Simulation summary

Calculations on CdCl4Zn (I-4) with r²SCAN+D4 yield a net magnetization of 0.0 μB per atom.
With r²SCAN+rVV10, we obtain for O5V2 (Pbcm) a net magnetization of 0.0 μB per atom.
Calculations on CaCu2P2 (I4/mmm) with r²SCAN yield a volume of 16 Å^3/atom.
Calculations on GeO4Ti (P2/c) with r²SCAN yield a calculated min. direct gap of 3.00 eV.
Calculations on Ag7LiMg8Sb8 (I-4m2) with LAK yield a net magnetization of 0.0 μB per atom.
When PtSSn (orthorhombic) is measured, the density is 10.06 g/cm³ (X-ray density). With r²SCAN+rVV10, we obtain for PtSSn (P213) a mass per unit volume of 9.93 g/cm^3, an energy relative to competing phases of -115 meV atom⁻¹ and an E_coh of 4.90 eV per atom.
With r²SCAN, we obtain for Lu2(CN2)3 (R-3c) an ε_∞ of 3.61, a lowest optical phonon frequency ω_opt(Γ) of 51 cm⁻¹, a maximum zone-center phonon frequency with LO-TO splitting of 2274 cm⁻¹, a lowest polar phonon frequency of 118 cm⁻¹ and a birefringence Δn at zero frequency of 1.16.
Calculations on GaO3Sc (R3m) (temperature: 300) with Boltzmann equation in r²SCAN yield an orientationally averaged κ_lat at 300 K from r2SCAN of 13.8 W/(m·K), a r2SCAN BTE phonon thermal conductivity κ_ph in the direction of poorest heat conduction at 300 K of 11.00 W/(m·K), a lattice thermal conductivity anisotropy ratio κ_max/κ_min at 300 K (BTE, r2SCAN) of 1.39, a mean relative phonon linewidth at 300 K (BTE, r2SCAN) of 2.4 % and a fractional contribution of intermode tunnelling to κ_ph at T = 300 K from the phonon Boltzmann equation in r2SCAN of 2 %.
With r²SCAN, we obtain for Ba3(BO3)P (P63/mmc) an enthalpy of formation of -2.5 eV per atom.
Calculations on CsP2PtRb (Cmcm) with r²SCAN+rVV10 yield an enthalpy of formation of -0.7 eV per atom.
Experimentally, Br4Zr (cubic, Pa-3) has a formation enthalpy of -760.7 kJ/mol, or -1.577 eV/atom (298 K). With r²SCAN+rVV10, we obtain for Br4Zr (P21/c) an enthalpy of formation of -1.5 eV per atom.
Calculations on ClF3Hf (P21/m) with rev-vdW-DF2 yield a mass per unit volume of 5.22 g/cm^3 and an energy relative to competing phases of 66 meV atom⁻¹.